First-principles data

formula & symmetry & system & theory & result \\
\hline
rhombohedral InGa3BAs5 & R3m, no. 160 & at a pressure of 8 GPa & mBEEF & density of states N(E) averaged over approximately E_F ± 0.2 eV 0.024 states/eV per atom \\
Co5PtCu & I4mm & +0.75% shear strain between [110] and [001] & PBEsol & density of states N(E) averaged over approximately E_F ± 0.2 eV 1.023 states/eV per atom; spin polarisation in the vicinity of the Fermi level -65.78 %; maximum atom-resolved spin moment 1.723 Bohr magnetons; strain energy 0.308 meV per atom; tangential stress 1.163 GPa \\